{"compound": "CaAg4Al6", "space_group": "P-6m2", "system": "Cu substituting for Ag (9-fold site), 1 in 12", "method": "r²SCAN", "density of states within about 0.4 eV of the Fermi level [states/eV per atom]": 0.283}
{"compound": "Sr2Au4ZnGe3", "space_group": "P-4m2", "system": "neutral interstitial Ge, 30-atom cell", "method": "r2SCAN+SOC", "density of states within about 0.4 eV of the Fermi level [states/eV per atom]": 0.344}
{"compound": "Y2CuGeBi", "space_group": "P63/mmc", "system": "neutral Y vacancy, 30-atom cell", "method": "HSE", "density of states within about 0.4 eV of the Fermi level [states/eV per atom]": 0.289}
{"compound": "CoNi3Al4", "space_group": "Pmmm", "method": "SOGGA", "density of states within about 0.4 eV of the Fermi level [states/eV per atom]": 0.504}
{"compound": "Pt3Ag3Te8", "space_group": "R-3m", "system": "neutral Ag on the Te site (next to 1 Ag and 3 Pt), 28-atom cell", "method": "r2SCAN+D3(BJ)-ATM", "density of states within about 0.4 eV of the Fermi level [states/eV per atom]": 0.522}
{"compound": "Hf5Al11", "space_group": "P4mm", "system": "neutral Al vacancy (site 4 of 7), 32-atom cell", "method": "r²SCAN", "density of states within about 0.4 eV of the Fermi level [states/eV per atom]": 0.366}
{"compound": "Heusler TiCu2Al", "system": "substitutional Pt impurity at the Cu site, 1 in 16", "method": "r²SCAN", "density of states within about 0.4 eV of the Fermi level [states/eV per atom]": 0.393}
{"compound": "Ba2Sr2Zn", "space_group": "I4/mmm", "system": "Ca substituting for Ba, 10% Ca", "method": "HSE", "density of states within about 0.4 eV of the Fermi level [states/eV per atom]": 0.950}
{"compound": "Hf3Ta2S2Se8", "space_group": "P1", "method": "r2SCAN+D3(BJ)", "density of states within about 0.4 eV of the Fermi level [states/eV per atom]": 0.282}
{"compound": "Ti2Cu3Al", "space_group": "P63/mmc", "method": "AM05", "density of states within about 0.4 eV of the Fermi level [states/eV per atom]": 0.962, "spin polarisation near the Fermi level [%]": 17.43, "largest spin moment on one atom [μB]": 0.935}
{"compound": "PtPd2Te6", "space_group": "P-3m1", "system": "substitutional Br impurity at the Te site (site 2 of 3), 1 in 24", "method": "r2SCAN+SOC", "density of states within about 0.4 eV of the Fermi level [states/eV per atom]": 0.450}
{"compound": "InSnSb", "space_group": "P3m1", "system": "substitutional Ga impurity at the Sn site, 11.1% Ga", "method": "LAK", "density of states within about 0.4 eV of the Fermi level [states/eV per atom]": 0.399}